Calculated properties

Formula & Symmetry & Case & Functional & Remark & Specific surface energy [J/m2] \\
\hline
rock-salt ScS & Fm-3m & (001) surface, 7.7 Å film & DFT (LDA) & doubtful: it includes the strain energy of another functional's geometry & 0.73 \\